Calculated properties

Rb2LiTiCl6 (10-10) surface (space group P-3m1), 18.1 Å film
functional: DFT-PBEsol
total magnetic moment per atom: 0.10 μB per atom

Mn2IrRh2PtGa2 (space group P-4m2)
functional: DFT (LDA)
total magnetic moment per atom: 1.10 μB per atom